Computed values

[r²SCAN] SrSi6N8 in Imm2, point defect V_{Si}⁰, site 4d at 0 0.37 0.49, Si-rich: energy of formation = 8.23 eV
[r2SCAN+rVV10] CsPd2Bi2 intermetallic in C2/m, point defect V_{Bi}⁰, Bi-rich: energy of formation = 1.73 eV
[r²SCAN] MgHf2O5 (magnesium hafnium oxide) in Cmcm, point defect V_{O}⁰, site 8f at 0 0.31 0.07, O-rich: energy of formation = 6.88 eV
[r²SCAN] CrB-type scandium monosilicide, point defect V_{Sc}⁰, Sc-rich: energy of formation = 3.38 eV
[r2SCAN+rVV10] In2GaAs3 (indium gallium arsenide) in I-4m2, point defect V_{Ga}⁰, Ga-rich (remark: ends as As on Ga's site beside a vacancy of As): energy of formation = 3.27 eV
[r²SCAN] perovskite calcium tin oxide, point defect V_{Sn}⁰, Sn-rich: energy of formation = 10.66 eV
[r²SCAN] tetragonal cuprous sulfide, point defect V_{Cu}⁰, Cu-rich: energy of formation = 0.21 eV
[r²SCAN] Li4TaNb3O12 (lithium tantalum niobium oxide) in R3, point defect V_{O}⁰, site 9b at 0.01 0.63 0.22, O-rich: energy of formation = 6.37 eV
[r²SCAN] YTa3N6 (yttrium tantalum nitride) in P21/m, point defect V_{Ta}⁰, site 2e at 0.48 0.25 0.33, Ta-rich: energy of formation = 7.40 eV
[r²SCAN] FeCo3 intermetallic in Fm-3m, point defect V_{Fe}⁰, Fe-rich: energy of formation = 1.95 eV
[r²SCAN] Ti10Ga6C (titanium gallium carbide) in P-31m, point defect V_{Ga}⁰, Ga-rich: energy of formation = 3.08 eV
[r²SCAN] Ni2HfSb (nickel hafnium antimonide) in P63/mmc, point defect V_{Hf}⁰, Hf-rich: energy of formation = 3.36 eV
[r²SCAN] BiGa2Al(BO3)4 in C2, neutral Bi vacancy, Bi-rich: energy of formation = 7.89 eV
[r2SCAN+rVV10] Cd4Te3Se in P-43m, neutral Te vacancy, Te-rich: energy of formation = 2.80 eV
[r²SCAN] ferroelectric KDP (monopotassium phosphate), point defect V_{H}⁰, H-rich: energy of formation = 3.08 eV
[r2SCAN+rVV10] InSn2Br5 (indium tin bromide) in I4/mcm, point defect V_{Br}⁰, site 4c at 0 0 0, Br-rich: energy of formation = 2.66 eV
[r²SCAN] NiRhP in P4/nmm, neutral Rh vacancy, Rh-rich: energy of formation = 1.32 eV
[r²SCAN] Eu4AmO(BO3)3 in Cm, neutral O vacancy, site 2a at 0.18 0 0.09, O-rich: energy of formation = 6.17 eV
[r²SCAN] BaTm6Ge7O24 in P21/m, point defect V_{Ge}⁰, site 4f at 0.26 0.67 0.74, Ge-rich: energy of formation = 9.19 eV
[r²SCAN] thortveitite-type YDS, point defect V_{Y}⁰, Y-rich: energy of formation = 15.77 eV
[r²SCAN] kagome Fe3Sn2, point defect V_{Sn}⁰, site 6c at 0 0 0.33, Sn-rich: energy of formation = 1.98 eV
[r²SCAN] Pd7Ga3 intermetallic in C2/m, point defect V_{Ga}⁰, site 4i at 0.19 0 0.16, Ga-rich: energy of formation = 2.47 eV
[r2SCAN+rVV10] Tl3USb3S8 in R-3m, point defect V_{Tl}⁰, Tl-rich (remark: Another defect let the crystal relax to a form that is 4 meV per atom lower, so the crystal is unstable at 0 K): energy of formation = 0.85 eV
[r²SCAN] SrMgGe (strontium magnesium germanide) in Pnma, point defect V_{Mg}⁰, Mg-rich: energy of formation = 1.31 eV